DFT results

Compound & Space group & Theory & ΔE$_{f}$ [eV per atom] \\
\hline
inverse spinel nickel gallium oxide & Imma & HSE & -1.86 \\